Computed values

| compound | system | functional | remark | result |
|---|---|---|---|---|
| a-InGaO (In:Ga = 1:5) | hydroxyl's O at interstitial H (charge +1) | LAK with a full core hole on r2SCAN geometries | such values missed their lab check; a learned potential made the glass; some sites include a lasting rearrangement of the glass | ΔE_onset (O K-edge XAS, same atom with defect minus without, max over 32 sites) 2.76 eV; variability (1 SD) of the O K-edge absorption threshold shift across 32 sites 0.49 eV; averaged shift in the absorption threshold energy of the O K edge relative to the same atom without the defect, 14 sites bonded to 2 Ga 1.85 eV; O K-edge onset shift relative to the same atom without the defect, averaged over the 5 sites bonded to 2 In and 1 Ga 2.10 eV; O K-edge onset shift relative to the same atom without the defect, averaged over the 9 sites bonded to 1 In and 1 Ga 1.50 eV; O K-edge onset shift relative to the same atom without the defect, averaged over the 4 sites bonded to 1 In and 2 Ga 1.87 eV |
| amorphous Ga-Zn oxide (Ga:Zn = 1:1) | O atom (neighbours Ga at 1.84 Å (which has 4 O), Ga at 1.86 Å (4 O), Ga at 1.94 Å (3 O); 3.18 Å from the defect) at an O vacancy (charge 0; the missing O was bonded to 2 Ga and 1 Zn; nearest metals Zn at 1.6 Å, Ga at 1.6 Å, Ga at 2.7 Å, Zn at 3.7 Å and Ga at 3.7 Å) | r2SCAN with half a core hole | such values missed their lab check; a learned potential made the glass | O K-edge absorption onset shift relative to the same atom without the defect -0.61 eV; change in oxygen K-edge X-ray absorption centroid energy from that of the same atom without the defect -0.07 eV |
| In-Ga-Zn oxide (amorphous, 1:4:1 metal atomic ratio) | O atom (neighbours Ga at 1.84 Å (which has 4 O), Ga at 1.90 Å (5 O), Ga at 1.91 Å (3 O); 2.96 Å from the defect) at an O vacancy (charge 0; the missing O was bonded to 1 In and 2 Ga; nearest metals Ga at 1.3 Å, Ga at 1.7 Å, In at 2.5 Å, Ga at 3.1 Å and Ga at 3.4 Å) | r2SCAN with half a core hole | such values missed their lab check; a learned potential made the glass | O K-edge absorption onset shift relative to the same atom without the defect -0.61 eV; change in oxygen K-edge X-ray absorption centroid energy from that of the same atom without the defect -0.12 eV |
| a-GaZnO (Ga:Zn = 1:5) | O atom (neighbours Zn at 1.89 Å (which has 4 O), Ga at 1.90 Å (5 O), Zn at 1.94 Å (4 O); 3.5 Å from the defect) at an O vacancy (charge 0; the missing O was bonded to 1 Ga and 3 Zn; nearest metals Zn at 1.6 Å, Ga at 1.6 Å, Zn at 2.4 Å, Zn at 2.4 Å and Ga at 3.2 Å) | r2SCAN with half a core hole | such values missed their lab check; a learned potential made the glass | O K-edge absorption onset shift relative to the same atom without the defect -0.38 eV; change in oxygen K-edge X-ray absorption centroid energy from that of the same atom without the defect 0.23 eV |
| a-InGaO (In:Ga = 3:1) | O atom (of a hydroxyl; neighbours Ga at 1.97 Å (which has 5 O), In at 2.13 Å (4 O), In at 2.60 Å (6 O); H at 0.988 Å; 0.99 Å from the defect) at interstitial H (charge +1; as a hydroxyl; nearest metals Ga at 2.5 Å, In at 2.6 Å, In at 2.9 Å, In at 3.0 Å and In at 3.1 Å) | LAK with a full core hole on r2SCAN geometries | such values missed their lab check; a learned potential made the glass | O K-edge absorption onset shift relative to the same atom without the defect 2.35 eV; change in oxygen K-edge X-ray absorption centroid energy from that of the same atom without the defect 0.99 eV |
| a-InGaZnO4 (low density, 5.24 g/cc) | O atom (neighbours Ga at 1.80 Å (which has 4 O), Zn at 1.91 Å (2 O), In at 2.12 Å (5 O); 3.22 Å from the defect) at an O vacancy (charge 0; the missing O was bonded to 2 In, 1 Ga and 1 Zn; nearest metals Ga at 1.6 Å, Zn at 1.7 Å, In at 2.5 Å, In at 3.2 Å and Ga at 3.8 Å) | LAK with a full core hole on r2SCAN geometries | such values missed their lab check; a learned potential made the glass | O K-edge absorption onset shift relative to the same atom without the defect -0.46 eV; change in oxygen K-edge X-ray absorption centroid energy from that of the same atom without the defect 0.19 eV |
| amorphous In2O3 (a-In2O3) | O atom (neighbours In at 2.07 Å (which has 5 O), In at 2.12 Å (6 O), In at 2.15 Å (6 O); 2.21 Å from the defect) at an O vacancy (charge +2; the missing O was bonded to 3 In; nearest metals In at 2.0 Å, In at 2.1 Å, In at 2.2 Å, In at 3.4 Å and In at 3.6 Å) | r2SCAN with half a core hole | such values missed their lab check; a learned potential made the glass | O K-edge absorption onset shift relative to the same atom without the defect -0.11 eV; change in oxygen K-edge X-ray absorption centroid energy from that of the same atom without the defect -0.24 eV |
| In-Ga-Zn oxide (amorphous, 2:1:3 metal atomic ratio) | O atom (neighbours Zn at 1.91 Å (which has 4 O), Zn at 1.91 Å (4 O), Zn at 1.96 Å (4 O), Zn at 2.30 Å (5 O); 2.58 Å from the defect) at an O vacancy (charge +2; the missing O was bonded to 1 In and 2 Zn; nearest metals Zn at 2.2 Å, Zn at 2.3 Å, In at 2.4 Å, Zn at 3.1 Å and In at 3.1 Å) | r2SCAN with a full core hole | such values missed their lab check; a learned potential made the glass | O K-edge absorption onset shift relative to the same atom without the defect -0.27 eV; change in oxygen K-edge X-ray absorption centroid energy from that of the same atom without the defect 0.03 eV |